Computed values

Compound, Symmetry, Method, Result
K2Ag2BaCl6, C2/m, r2SCAN+rVV10, hole effective mass along [010] 1.8 mₑ; hole effective mass mh* at 20° from [100] 3.8 mₑ; m* of holes at 20° from the normal to (001) 13 mₑ
Sr2AcGaO5, I4/mcm, r2SCAN with spin–orbit coupling, r2SCAN+SOC band gap 4.01 eV
K2SrFeO4, I-4, DFT-HSE06, highest Fe on-site moment magnitude within atom-centered spheres 3.04 μ_B; highest O on-site moment magnitude within atom-centered spheres 0.12 μ_B
Y3Fe4B4C3, I4/mmm, DFT-r2SCAN, DOS at the Fermi level 0.29 per eV per atom
Y2AlSi2, P4/mbm, DFT-r2SCAN, interband contribution to ε2 at 0.5 eV 32; interband contribution to ε2 at 0.75 eV 24; interband contribution to ε2 at 1 eV 17; interband contribution to ε2 at 1.25 eV 21; interband contribution to ε2 at 1.5 eV 22; interband contribution to ε2 at 2 eV 21
M-yttrium orthotantalate, C2/c, DFT-r2SCAN, zz component of the Y electric-field-gradient tensor in its principal axis system -3.44 ×10²¹ V/m²; Y quadrupolar asymmetry parameter ηQ 0.95; zz component of the Ta electric-field-gradient tensor in its principal axis system -26.0 ×10²¹ V/m²; Ta quadrupolar asymmetry parameter ηQ 0.21; Ta quadrupolar coupling magnitude 1990 MHz; highest NQR transition frequency for Ta 424 MHz
Ca2Au2Ga3, C2/m, DFT-r2SCAN, spectral width of the hyperbolic regime 0.00 eV; mean imaginary part of the interband dielectric function from 800 to 2500 nm 45
Sc5Ni4Ir, P4/mmm, DFT-r2SCAN, perceptual lightness L* 67; a* value 9; yellowness (b*) 1; C* 9